{"formula": "gallium", "sg": "Cmce, No. 64", "xc": "r²SCAN", "single-crystal elastic constant C44 [GPa]": 49.4, "single-crystal elastic constant C55 [GPa]": 45.3, "single-crystal elastic constant C66 [GPa]": 34.8}